Calculated properties

According to r²SCAN, an isolated 0.75 nm thick (101) slab of CuAl₂ (copper dialuminide) in I4/mcm (12 atomic layers, both faces Al-terminated and cut 0.34 Å above the next Cu layer, with 4.3 N atoms/nm² adsorbed in an ordered layer on the top face) (remark: partly reconstructed from the ideal cut) has a z(N) − z(highest film atom) of -0.40 Å, a smallest N adatom–Al nearest-neighbour separation of 1.82 Å and a smallest N adatom–Cu nearest-neighbour separation of 2.12 Å.
According to r²SCAN, an In atom (bonded to 5 O; 2.77 Å from the defect) at an O vacancy with one H 4.0 Å away (charge +1; as H on metal; the missing O was bonded to 1 In and 2 Zn; the metals nearest to the vacant site are Zn at 1.8 Å, In at 2.2 Å, Zn at 2.3 Å, In at 2.8 Å and Ga at 3.1 Å) in InGaZnO₄ (amorphous, quench rate = 270 K/ps) (remark: not checked against measurements; a learned potential made the glass; includes a lasting rearrangement of the glass; without the cell's charged background, about 0.2 eV higher per unit of positive charge; with the core hole its sign may differ) has an initial-state In 1s core-level binding energy shift relative to the In average in the defect-free film of 0.38 eV and an initial-state In 1s core-level binding energy shift relative to the same atom in the defect-free structure of 0.13 eV.
At the HSE level, Nᵢ migration in bromellite (beryllia) (path: the lowest for long-range travel, charge -3) (remark: not checked against measurements) shows a diffusion energy barrier of 2.93 eV, an activation volume for migration (positive when the barrier increases with pressure) of 3.6 Å^3, a strain derivative of the migration barrier for biaxial strain in the (001) plane (tensile positive) of -16 meV/%, a lowest (signed) strain coefficient of the migration energy among orientations, under uniaxial tension along [100] of -44 meV/% and a maximum strain derivative of the migration barrier over orientations, uniaxial stress along [100] (tensile strain positive) of 52 meV/%.
At the rev-vdW-DF2//r²SCAN+rVV10 level, the reaction H2S(g) → SH* + H* (dissociative adsorption) at the two atoms of one dimer (bare As and bare As) on clean InAs(001)-β2(2×4) (the dimer is a top one, 2.96 nm² cell) (remark: r2SCAN+rVV10 missed its lab check on barriers; the saddle may be that of another motion) shows an Ea from an intermediate of 1.17 eV, a transition state energy with respect to the isolated reactants of 0.52 eV and a reverse barrier from an intermediate of 0.77 eV.
At the PBE0-D3(BJ)/SMD//B3LYP-D4 level, the aqueous reaction between the OH⁻ anion and Si(OH)₃-F that breaks the Si–F bond (no further explicit waters, etchant at 1 mol/L, associative path) (remark: this method missed its lab check; with so few waters the separated reactants lie too high, so the etchant seems too reactive) shows a free energy of the pre-reaction complex with respect to the isolated reactants at 25 °C of -70.5 kJ mol⁻¹, a relative Gibbs energy of TS1 (Si-O bond forming and H transfer, 25 °C, separated reactants taken as zero) of -11.4 kJ mol⁻¹, a ΔG(separated reactants → intermediate adduct) at 25 °C of -70.2 kJ mol⁻¹, a ΔG of TS2 vs. separated reactants (Si–F cleavage, 25 °C) of -47.8 kJ mol⁻¹ and a G(product complex) − G(separated reactants) at 25 °C of -71.2 kJ mol⁻¹.
According to HSE06 on r²SCAN+rVV10 geometries, polar Pca2₁ HfO₂ containing La on 6.25% of cation sites together with compensating O-site vacancies on 1.56% of O sites ((111) film at 0% biaxial strain, one quasi-random Hf30La2O63 cell, lowest unconstrained path found for polarization reversal in 32 formula units) (remark: not checked against measurements; the saddle is unconfirmed) has a ferroelectric switching barrier of 29.5 meV per formula unit.
According to r²SCAN, a silver-for-zinc substitution (Ag(Zn)) in zinc blende ZnSe in F-43m (net spin 1 μB at charge 0 and 0 μB at charge -1) (remark: this method missed its lab check) has a (0/−) level relative to the valence band maximum of 0.28 eV and a (0/−) level's depth below the conduction band minimum of 1.59 eV. Experimentally, ZnSe (F-43m) has a defect level above the valence band of 431 meV (for Ag, acceptor) and a defect level above the valence band of 430 meV, or 0.43 eV (for Ag, acceptor).
According to r²SCAN, Si_ad on Si-terminated C11b WSi₂(101) (ideal cut, lowest-energy termination) (remark: not checked against measurements; this ideal face wouldn't be stable in equilibrium) has a harmonic TST attempt frequency for the [010] hop of 2.3 THz and a modulus of the imaginary normal-mode frequency at the saddle-point configuration, jump along [010] of 0.6 THz.
According to HSE, a ruthenium-for-aluminum substitution (Ru(Al)) in alpha-aluminum oxide in R-3c (charge 0, spin 1/2, about C3 symmetry, nucleus: Al with 6 O at 1.84 to 2.02 Å, 2.67 Å from the atom with the most spin) has an e²qQ/h of ²⁷Al of 4.12 MHz, an EFG asymmetry parameter η of 0.00, an integrated spin magnetization in the atom's Voronoi volume of 0.002 electrons and a local p-channel spin population (PAW-sphere projection) of -0.001 electrons.
According to r²SCAN, an O atom (bonded to 2 In and 1 Zn; 2.74 Å from the defect) at interstitial H (charge +1; as a hydroxyl; nearest metals In at 2.5 Å, In at 2.5 Å, In at 2.6 Å, In at 2.7 Å and In at 3.5 Å) in amorphous In-Zn oxide (In:Zn = 1:2) (remark: not checked against measurements; a learned potential made the glass; includes a lasting rearrangement of the glass; without the cell's charged background, about 0.2 eV higher per unit of positive charge; with the core hole its sign may differ) has an initial-state O 1s core-level binding energy shift relative to the O average in the defect-free film of -0.31 eV and an initial-state O 1s core-level binding energy shift relative to the same atom in the defect-free structure of 0.21 eV.
At the HSE06 on r²SCAN+rVV10 geometries level, polar Pca2₁ HfO₂ containing Al on 12.5% of cation sites together with compensating O-site vacancies on 3.12% of O sites (clamped to the polar phase's (001) plane at -2% biaxial strain, in its own lowest orientation, one quasi-random Hf28Al4O62 cell) (remark: not checked against measurements; a more distorted form of the stress-free polar phase is lower) shows a ΔE_HOMO relative to the polar Pca2_1 film, aligned at the anions of -0.05 eV and a conduction-band offset relative to the polar Pca21 film (anion-aligned) of -0.03 eV.
According to RPBE//r²SCAN+rVV10, the reaction O-H* + Cr(acac)3 → O-Cr(acac)2* + Hacac (first ligand exchange) on SiO₂(101) surface (α-cristobalite) bearing 4.9 OH/nm² as single silanols (1.63 nm² cell) (remark: r2SCAN+rVV10 missed its lab check on barriers; the path ends above the lowest product, and the step's own rise may be far lower; the saddle may be that of another motion) has a max(Ej − Ei) over all states i and later states j of the reaction path, including the desorbed state of 1.65 eV.
At the ωB97M-V/SMD//B3LYP-D4 level, the aqueous cleavage of the Si-Si bond of SiH2-SiH2 in the ring SiH2(SiH2)5 (a cluster model of amorphous silicon) by HF (3 further explicit waters, etchant at 1 mol/L, associative path) (remark: this method missed its lab check) shows a gas-phase electronic energy term in the Gibbs free energy barrier ΔG‡ at 25 °C of 97.0 kJ mol⁻¹, a solvation part of ΔG_act (continuum model, T = 25 °C) of -35.5 kJ mol⁻¹, a zero-point energy contribution to the Gibbs free energy of activation at 25 °C of -7.7 kJ mol⁻¹, a thermal enthalpy correction to ΔG‡ (excluding ZPE) at 25 °C of 4.5 kJ mol⁻¹ and a -TΔS term in the Gibbs free energy barrier at 25 °C of 41.6 kJ mol⁻¹.
At the rev-vdW-DF2 level, CO adsorbed on the Al/Ru-terminated RuAl(110) surface (remark: this method missed its lab check) shows a chemisorption or physisorption energy (negative if bound) of -2.26 eV and a ΔEf (vs. CH₄(g), H₂O(g), H₂(g)) of 0.49 eV.
According to B3LYP-D4/C-PCM, the fourth intermediate in the aqueous cleavage of the Si-N bond of Si(NH2)2-NH in the ring Si(NH2)2NH(SiH2NH)3 (a cluster model of silicon nitride) by water (helped by H3PO4) (3 further explicit waters, etchant at 1 mol/L, associative path; at this point: adduct) has a Si–N(leaving group) distance of 1.830 Å.
At the PBE0-D3(BJ) on r²SCAN+rVV10 geometries level, one Ne atom in MgSiO₃ in the amorphous state (at one cell's bottleneck, in a ring of 3 Mg, 3 Si and 6 O atoms, centred 1.6 Å from the nearest atom of the undisturbed glass, closest contact Ne to Mg 2.13 Å) (remark: not checked against measurements; a learned potential made the glass) shows a permeation barrier (highest point on the lowest-barrier path through the glass, relative to the free gas) of 2.04 eV and a bottleneck energy of the easiest diffusion path through the glass, relative to the most stable site of 2.04 eV.
According to r²SCAN on HSE06 geometries, Ge on Zr's site next to interstitial F in monoclinic ZrO2 in P21/c (charge 0, spin 1/2, about C1 symmetry, nucleus: Zr with 7 O at 2.08 to 2.36 Å and 1 F at 2.15 Å, 2.21 Å from the atom with the most spin) (remark: a lower, rearranged state exists; the isotropic part is numerically unsure by about 3 MHz; the isotropic part lacks core polarization; in a test radical the isotropic part was over 25% off the all-electron value) has an isotropic ⁹¹Zr HFCC of 11.4 MHz.
According to r²SCAN on HSE06 geometries, an antimony-for-hafnium substitution (Sb(Hf)) in ordered Hf₀.₅Zr₀.₅O₂ in Pc (polar orthorhombic phase, Hf and Zr in alternate (001) planes, charge 0, spin 1/2, about C1 symmetry, nucleus: O with 1 Hf at 2.06 Å and 2 Zr at 2.06 to 2.18 Å, 2.59 Å from the atom with the most spin) (remark: this charge is never the stable one) has an e²qQ/h for ¹⁷O of -1.40 MHz and an integrated spin magnetization in the atom's Voronoi volume of 0.046 electrons.
According to rev-vdW-DF2, the reaction Ti(N(CH3)2)3(Cp)* + H* → Ti(N(CH3)2)2(Cp)* + HN(CH3)2* on Si-terminated TiSi(210) (axes b < c < a) (remark: this method puts whole depositions too far uphill) has a ΔrE for separately adsorbed species of -1.78 eV.
According to RPBE, an isolated Au adatom at the B-type step (triangular microfacet) on Hf(0001) (remark: the same calculation in r2SCAN+rVV10 missed its lab check on barriers) has an upper-terrace diffusion barrier (hopping) of 0.185 eV, a migration barrier along the step bottom, by hopping of 0.319 eV, an activation energy for step descent via the exchange mechanism, starting at the upper edge of 0.779 eV and an Ehrlich-Schwoebel (ES) barrier, exchange mechanism, as descent saddle minus terrace saddle of 0.648 eV.
At the RPBE on rescaled PBEsol geometries level, adsorbed atomic Cl on the (110) surface of NiAl in Pm-3m (unreconstructed, with the step along [1-11], on the vicinal (5 4 -1) surface with terraces 10.5 Å wide, one Cl per 9.9 Å of step, with Cl at the step, bonded to 1 Al of the step's edge and 1 Ni of the step's edge) (remark: not checked against measurements) shows a relative energy vs. the lowest-energy terrace site, smaller of 2 distinct values of -0.73 eV and an energy relative to the best terrace site, higher of 2 distinct values of -0.60 eV.
At the GGA-PBEsol level, a random distribution of Ru on the Ta sublattice of Ta (tantalum metal) in Im-3m (6.0 per 100 lattice sites) shows a Fermi-level DOS per atom of 1.1 states/(eV atom).
According to r²SCAN, Ge at an Zr site in a-Zr₄₁Si₁₁N₄₈ (mean over sites) (remark: not checked against measurements; a learned potential made the glass; other atoms move most in some hops; sites were chosen for an easy hop of the host's atom) has an activation barrier for a jump into an adjacent vacant Zr site of 1.15 eV.
According to harmonic transition-state theory on optB88-vdW//rev-vdW-DF2, the reaction Rh(acac)(cod)* → Rh(acac)* + cod* on Rh(111) precovered with 5.1 H per nm² (1.57 nm² cell, acac: acetylacetonate, cod: 1,5-cyclooctadiene) (remark: the same calculation in rev-vdW-DF2 missed its lab check on clean surfaces' barriers; only an estimate, as no saddle converged; may be too fast, as any rise to the separated fragments isn't counted) has a lg(k_fwd/s⁻¹) at 200 °C of -3.1, a lg(k_fwd/s⁻¹) at 300 °C of 0.2 and a lg(k_fwd/s⁻¹) at 400 °C of 2.5.
At the optB86b-vdW level, the MoSi₂N₄/MoSi₂N₄ bilayer at 0° twist in AbBcBbA BcCaCcB registry (under a vertical pressure of 2 GPa, sites lettered from the bottom, anions in capitals) (remark: not checked against measurements) shows a VBM relative to the vacuum level above of -5.279 eV and a CBM vs. vacuum (top surface) of -3.773 eV.
At the LDA on PBEsol geometries level, site-exchange disorder in Ni₃Si (trinickel silicide) in Pm-3m (long-range order parameter 0.74, where 1 is ordered and 0 random, begun with parallel moments) shows an average local moment magnitude of 0.00 Bohr magnetons and a maximum magnitude of the on-site magnetic moment of 0.14 Bohr magnetons.
At the r²SCAN molecular dynamics level, one impact of a neutral 50 eV Ar atom on silicon (100) (clean p(2×2) buckled-dimer starting surface, added fluorine coverage 13.5 nm⁻²) (incident along the normal, on a line that passes 1.99 Å from F 0.9 Å above the top and 1.23 Å from F 0.2 Å below the top, slab at 0 K, depths below the host's highest atom, negative above it) (remark: one trajectory, not a mean) shows a ΔE_pot(t = 0.8 fs) of -0.02 eV, a ΔE_pot(t = 5 fs) of 0.03 eV, a ΔE_pot(t = 9.2 fs) of 0.42 eV, a ΔE_pot(t = 13.4 fs) of 2.01 eV, a ΔE_pot(t = 17.8 fs) of 6.32 eV and a ΔE_pot(t = 21.5 fs) of 9.02 eV.
At the r²SCAN+rVV10 level, the band of the Ge-H stretch of GeH bonded to Ge and two Si (one mode per cell) at the reacting site before the step O-H* + SiMe3(NMe2) → O-SiMe3* + HNMe2 on Si0.5Ge0.5(100), with OH on each dimer's Si and H on its Ge, on alternate sides of the row (1.2 nm² cell) (remark: one random arrangement of the alloy) shows a harmonic vibrational wavenumber ν̃ of 2035 1/cm, an anharmonic frequency (Morse estimate) of 1954 1/cm and a harmonic frequency of the deuterated isotopologue (D replacing H) of 1449 1/cm.
At the RPBE ΔSCF on r²SCAN+rVV10 geometries level, a Co atom (in C6H5CoO; bonded to 6 C, and to 3 Ti of the surface) of the adsorbed product of the step CoCp(CO)2 → Co(C5H5)(CO)* + CO* on bare (0001)-oriented titanium surface (coverage 0.84 per nm²) (remark: its lab check passed, but had no case like this; its calibration, in a metal, may not carry over; the product may have lower forms; less sure for a transition metal in a compound) shows a Co 2p3/2 binding energy (referenced to the Fermi level, calibrated to one measured line) of 778.67 eV.
At the r²SCAN on HSE06 geometries level, a magnesium-for-boron substitution (Mg(B)) in cubic boron nitride (charge 0, spin 1/2, about C3v symmetry, nucleus: B with 4 N at 1.53 to 1.57 Å, 1.53 Å from the atom with the most spin, mean of 3 alike) (remark: in a test radical the isotropic part was over 25% off the all-electron value) shows a ¹¹B Fermi contact term A_iso of -15.3 MHz and a ¹¹B anisotropic hyperfine constant b (A∥ = a + 2b) of 1.05 MHz.
According to rev-vdW-DF2//r²SCAN+rVV10, the reaction ZrI2* + 2 F* → Zr vacancy + ZrF2I2(g) at a top Zr atom (originally bonded to 6 F) on (-111)-oriented β-ZrF₄ surface (1.80 nm² cell) (remark: not checked against measurements) has an energy cost of releasing the etch product from the surface into the gas phase of 1.45 eV.
At the HISS level, N on Si's site near the interface of HfO2 on Si(001) (1.8 Å into the Si from interface 1, the upper (001) face of Si against HfO2) (remark: one site in one model; one charge is only metastable; includes a wider rearrangement of the stack; the same calculation in HSE06 missed its lab check) shows a (+1/-1) charge transition level above the Si VBM of -0.25 eV, a (0/-1) charge transition level above the Si VBM of -0.77 eV and a (-1/-3) charge transition level above the Si VBM of 2.11 eV.